Calculated properties

r²SCAN gives Ga₂Al₄O₉ [P3̄c1, trigonal] a maximum polar-mode LO frequency ω_LO of 844 cm⁻¹.
r²SCAN gives SmZrF₇ [P2₁, monoclinic] a maximum polar-mode LO frequency ω_LO of 635 cm⁻¹.
r²SCAN predicts that tri-α-PbO2-type zinc tantalate has a maximum polar-mode LO frequency ω_LO of 890 cm⁻¹.
r²SCAN+U and HSE06 gives HfVF₆ [Fm3̄m, cubic] (remark: has imaginary modes) a maximum polar-mode LO frequency ω_LO of 637 cm⁻¹.
r²SCAN predicts that Ba₅Bi₂O₁₀ [Cc, monoclinic] has a maximum polar-mode LO frequency ω_LO of 630 cm⁻¹.
r²SCAN predicts that Na₃OCl [Pm3̄m, cubic] has a maximum polar-mode LO frequency ω_LO of 478 cm⁻¹.
r²SCAN+U and HSE06 predicts that NdTiO₃ [Pnma, orthorhombic] has a maximum polar-mode LO frequency ω_LO of 681 cm⁻¹.
r²SCAN+U and HSE06 gives Cu₂Co(AsO₄)₂ [P1̄, triclinic] a maximum polar-mode LO frequency ω_LO of 927 cm⁻¹.